Simulation summary

[PBEsol] Y2CoIr2Rh (space group C2/m): average distance from Ir to its 6 nearest neighbors = 2.617 Å, average distance from Co to its 6 nearest neighbors = 2.560 Å
[r2SCAN] Ir1 La1 O6 Rh1 (space group P312) (remark: not the ground state; doubtful): average distance from Ir to its 6 nearest neighbors = 1.963 Å
[PBEsol] Ir1 La6 O14 Rh1 (space group C2/m) (remark: doubtful): average distance from Ir to its 6 nearest neighbors = 1.955 Å, average distance from Rh to its 6 nearest neighbors = 1.996 Å